Simulation summary

We ran HSE06 on Mg₄PdBi (space group C2/c) and found that its computed band gap is 0.00 eV.
When Sc₂Ir₃Zn (space group P3̄m1) is calculated with r2SCAN, the formation energy is -0.84 eV per atom.
We ran r2SCAN on the (100) surface of LaZr2Ir2 (space group I4/mmm) (6.8 Å film) and found that its surface energy is 1.70 J/m².
We ran r²SCAN+rVV10 on Ru3Ni (space group P-6m2) and found that its density of states within about 0.4 eV of the Fermi level is 0.984 states/eV per atom.
When Co₃Pt₂Cu₇ (space group P2/m) is calculated with PBEsol, the volume is 11.8 Å³ per atom.
We ran r2SCAN on a Li_Cu center (next to 3 Ag and 9 Cu) in Co₂AgCu (space group P3m1) (11.1% Li) and found that its lattice constant a is 2.624 Å, its lattice constant c is 25.63 Å, its mean distance from the doped site to its 12 nearest neighbours is 2.632 Å and its change in volume per atom is 0.274 %.
We ran r²SCAN+SOC on an Au_Pd center in Ta₃Pd₂ (space group I4/mmm) (5.56% Au) and found that its density of states within about 0.4 eV of the Fermi level is 0.686 states/eV per atom.
When the (110) surface of Rh4Cu (space group I4/m) (4.2 Å film) is calculated with HISS, the computed band gap is 0.00 eV.
We ran PBEsol on the V₅Pd(100) surface (space group C2/m) (13.3 Å film) and found that its work function is 4.00 eV.
When a S_Te center (site 1 of 3) in Pt₃PdTe₈ (space group C2/m) (1 in 24) is calculated with r2SCAN, the density of states within about 0.4 eV of the Fermi level is 0.371 states/eV per atom.
When Ru₂CuAl₃ (space group Cmmm) is calculated with BEEF-vdW, the computed band gap is 0.00 eV.
When iron-site vanadium in ε-iron monosilicide (1 in 16) is calculated with r2SCAN (remark: doubtful), the substitution energy is -0.13 eV.